First-principles data

| Compound | System | Functional | Remark | Result |
|---|---|---|---|---|
| amorphous MoO3 slab with a surface OH density of 4.1 per nm², modeling the native oxide on molybdenum | reaction O-H* + HfCpCl3 → O-Hf(C5H5)Cl2* + HCl (HfCpCl3 = trichloro(cyclopentadienyl)hafnium), A = 1.46 nm², P = 10 Pa | transition-state theory on rev-vdW-DF2//r2SCAN+rVV10 | this method missed its lab check on sticking probabilities; one patch of a glass that a learned potential made | log10(r_net / s⁻¹) per site at 150 °C, competing reactions neglected 1.2; log10(r_net / s⁻¹) per site at 250 °C, competing reactions neglected 1.1; log10(r_net / s⁻¹) per site at 350 °C, competing reactions neglected 0.9; log10(r_net / s⁻¹) per site at 450 °C, competing reactions neglected 0.7 |
| FSG (SiOF) with 7 at.% F (modeled as Si36F8O68) | one Xe atom, one cell's permeation bottleneck, transition state, inside a 10 Si/10 O ring, center 1.17 Å from the nearest original glass atom position, tightest contact 2.80 Å from Xe to F | r2SCAN+rVV10 | the glass is a bond-switching model | ω_harm of the guest (highest mode, fixed host) 130 1/cm; 2nd highest harmonic vibrational wavenumber of the guest in the rigid glass 110 1/cm |